Simulation summary

Q: What does HSE06 on r2SCAN geometries give for an O atom (bonded to 3 In; 3.89 Å from the defect) at an O vacancy holding two H (charge +2; as one H on metal and a hydroxyl; the missing O was bonded to 1 In, 1 Ga and 2 Zn; nearest metals Ga at 1.9 Å, Zn at 2.1 Å, Zn at 2.5 Å, In at 2.6 Å and Ga at 3.5 Å) in amorphous InGaZnO4 (cooled at 3 K/ps) (remark: such values missed their lab check; a learned potential made the glass; includes a lasting rearrangement of the glass)?
A: The C_Q (e²qQ/h) of ¹⁷O is 3.59 MHz.